DFT results

When a sheet of diindium pentatelluride(II) (C2/c) (N = 3 layers) is calculated with HSE06+D3(BJ), the E_vac − E_CBM is 4.04 eV.
We ran HSE12s+SOC on the (10-10) surface of trigonal CdZn2Se3 (P31m) (18.4 Å thick) and found that its E_vac − E_CBM is 3.86 eV.